DFT-LDA predicts that Al2InGaO6 in P-3m1, No. 164 (ε = +2.25% along [0001], all other strain components zero) (remark: doubtful) has a harmonic average of the effective mass of holes over crystal directions of 1.520 mₑ and a strain energy Es of 5.248 meV per atom. DFT-LDA predicts that GeSSe in P1, No. 1 has a harmonic average of the effective mass of holes over crystal directions of 0.487 mₑ.